r2SCAN run on MgAu2Zn4 (No. 166) finished: shortest Au–Zn bond length = 2.56 Å, shortest Mg–Zn bond length = 2.73 Å
r2SCAN run on ScWRh6 (No. 123) finished: nearest-neighbour spacing d(Rh–Rh) = 2.65 Å, shortest W–Rh bond length = 2.69 Å, shortest Sc–Rh bond length = 2.73 Å
r2SCAN run on TaAuZn (P4/nmm) finished: nearest-neighbour spacing d(Zn–Zn) = 2.65 Å, shortest Au–Zn bond length = 2.75 Å, nearest-neighbour spacing d(Ta–Ta) = 2.90 Å
r2SCAN+rVV10 run on C28H28P6 (No. 2) finished: shortest C–H bond length = 1.08 Å, nearest-neighbour spacing d(C–C) = 1.39 Å, shortest C–P bond length = 1.83 Å, nearest-neighbour spacing d(P–P) = 2.21 Å
r2SCAN+U run on KMgPuBr6 (No. 163) finished: shortest Mg–Br bond length = 2.69 Å, shortest Pu–Br bond length = 2.89 Å, shortest K–Br bond length = 3.30 Å
r2SCAN+rVV10 run on Y2SnTe (No. 141) finished: shortest Y–Sn bond length = 3.04 Å, shortest Y–Te bond length = 3.09 Å
r2SCAN run on TaMo8 (I4/mmm) finished: nearest-neighbour spacing d(Mo–Mo) = 2.69 Å, shortest Ta–Mo bond length = 2.77 Å
r2SCAN run on SrRhZn3 (P4/nmm) finished: shortest Rh–Zn bond length = 2.45 Å, shortest Sr–Zn bond length = 3.32 Å
r2SCAN+rVV10 run on TaAt4 (C2/m) finished: shortest Ta–At bond length = 2.81 Å
r2SCAN run on PdAu2Sb4 (No. 12) finished: shortest Au–Sb bond length = 2.71 Å, shortest Pd–Sb bond length = 2.76 Å
r2SCAN+U run on FrMnMo2O8 (No. 12) finished: shortest Mo–O bond length = 1.73 Å, shortest Mn–O bond length = 1.92 Å, shortest Fr–O bond length = 3.29 Å
r2SCAN run on Sc2CoCuSn2 (No. 156) finished: shortest Co–Sn bond length = 2.59 Å, shortest Cu–Sn bond length = 2.63 Å, shortest Sc–Cu bond length = 2.79 Å, shortest Sc–Co bond length = 2.81 Å
r2SCAN run on Rh4Ir3Zn (No. 12) finished: shortest Rh–Zn bond length = 2.64 Å, nearest-neighbour spacing d(Ir–Ir) = 2.66 Å, shortest Rh–Ir bond length = 2.66 Å
r2SCAN run on CaLa (P-3m1) finished: nearest-neighbour spacing d(La–La) = 3.73 Å, nearest-neighbour spacing d(Ca–Ca) = 3.87 Å
r2SCAN+rVV10 run on Tl4Mg3Cl10 (I4/mmm) finished: shortest Mg–Cl bond length = 2.45 Å, shortest Tl–Cl bond length = 3.14 Å
r2SCAN run on Co3Pt5 (No. 123) finished: shortest Co–Pt bond length = 2.62 Å